[DFT (PBEsol)] NaMgSb (space group P4/nmm), (001) face, 7.6 Å film: surface energy = 0.23 J/m2
[PET-OMAD-S (machine-learned potential)] Sc4AsS3 (space group I4/mmm), (100) surface, 13.1 Å film: surface energy = 0.64 J/m2
[r2SCAN meta-GGA] Mg3RhPt2In3 (space group P-62m), (10-10) face, 6.7 Å film (remark: doubtful: it includes the strain energy of another functional's geometry): surface energy = 1.18 J/m2
[DFT (PBEsol)] BaAuGa2 (space group Cmcm), (001) face, 3.6 Å film: surface energy = 0.88 J/m2